First-principles data

Crystal, Space group, Functional, Remark, ω_max(Γ) [cm⁻¹]
MoP2, C2/m, PET-OMAD-S (machine-learned potential), without LO-TO splitting, 454
orthorhombic RhPtNiAl3, Amm2, MACE-MPA-0 (machine-learned potential), without LO-TO splitting, 326
orthorhombic CoNi2Cu, Pmm2, EAM (force field), without LO-TO splitting, 311
trigonal Ga3PAsSb, P3m1, SevenNet-l3i5 (machine-learned potential), without LO-TO splitting, 318
tetragonal MnFePtNi, P4mm, MACE-MPA-0 (machine-learned potential), without LO-TO splitting, 237
hexagonal Tl3Br2I, P-6m2, PET-MAD-S 1.6 (machine-learned potential), without LO-TO splitting, 105
orthorhombic In2TeS, Pmn2_1, SevenNet-0 (machine-learned potential), without LO-TO splitting, 256
Pb5S4Se, C2/m, MACE-MPA-0 (machine-learned potential), without LO-TO splitting, 214
orthorhombic Mo3WSi8, Immm, PBEsol, without LO-TO splitting, 436
hexagonal RhCo, P-6m2, PET-OMat-S (machine-learned potential), without LO-TO splitting, 256
WMo2Si6, C222, PET-MAD-S 1.6 (machine-learned potential), without LO-TO splitting, 417
FePdSi2, P21, MACE-MPA-0 (machine-learned potential), without LO-TO splitting, 375
trigonal InGaNSb, P3m1, PBEsol, without LO-TO splitting, 534
monoclinic In3Al2P2As3, Cm, SevenNet-l3i5 (machine-learned potential), without LO-TO splitting, 404
InGaSeTe, Cm, PBE+D3(BJ), without LO-TO splitting, 268
orthorhombic CoNiGeSi, Pmc2_1, SevenNet-0 (machine-learned potential), without LO-TO splitting, 341
MgGeN2, P3m1, PBEsol, without LO-TO splitting, 832
Bi2Sb2SeTe5, Cm, PBEsol, without LO-TO splitting, 161
tetragonal LaSbOSe2, P4/nmm, MACE-MPA-0 (machine-learned potential), without LO-TO splitting, 440
Ru2PAs, Pmn21, SevenNet-0 (machine-learned potential), without LO-TO splitting, 328
monoclinic ZrSn2S3Se3, Cm, MACE-MPA-0+D3(BJ) (machine-learned potential), without LO-TO splitting, 303
orthorhombic Hg5S2Se2Te, Imm2, PBEsol, without LO-TO splitting, 245
Ta2BP, R-3m, SevenNet-l3i5 (machine-learned potential), without LO-TO splitting, 577
orthorhombic PdAg2ZnAl4, Amm2, PET-OMAD-S (machine-learned potential), without LO-TO splitting, 343
orthorhombic TiIrO4, Cmmm, vdW-DF-cx, without LO-TO splitting, 776
monoclinic In3Al2As4Sb, Cm, PET-OMat-S (machine-learned potential), without LO-TO splitting, 329
orthorhombic Ta2WMo2, Fmmm, EAM (force field), without LO-TO splitting, 248
orthorhombic ScVGe2Si2, Amm2, MACE-MPA-0 (machine-learned potential), without LO-TO splitting, 362
monoclinic In2Ga2AlP5, Cm, PET-OMAD-S (machine-learned potential), without LO-TO splitting, 419
monoclinic RuCoSi2, P2_1, PET-OMat-S (machine-learned potential), without LO-TO splitting, 443
tetragonal YScInN3, I4mm, PBE, without LO-TO splitting, 567
In2GaAl2As5, R3m, MACE-MPA-0 (machine-learned potential), without LO-TO splitting, 344